First-principles data

compound, symmetry, case, theory, calculated band gap [eV]
ScSeF, No. 63, -, B1WC, 2.34
Ra2SeF2, No. 139, -, r2SCAN+SOC, 3.12
Hf2TaSe4Te2, P3m1, +1% uniaxial strain along [1-100], r2SCAN+D3(BJ)-ATM, 0.00
InAl5As4P2, No. 156, -, DFT (LDA), 1.36
Zr5WC3, No. 156, -, hybrid DFT (HSE06), 0.00
In3GaN4, No. 6, -, DFT (r2SCAN), 0.34
SnPb4Se2Te3, No. 160, -, DFT (r2SCAN), 0.59
Sr2MgSb2, No. 36, -0.8% axial strain in the [001] direction, r2SCAN+SOC, 1.06
Fe7Al2, No. 164, -, hybrid DFT (HSE06), 0.00
InAlSTe, Pm, -0.5% biaxial strain in the (001) plane, r2SCAN0, 1.82
Ba2HfZrO6, No. 123, (001)-plane biaxial strain: -0.8%, DFT (PBEsol), 3.35
MgHgS2, R3m, -, HSE12, 2.02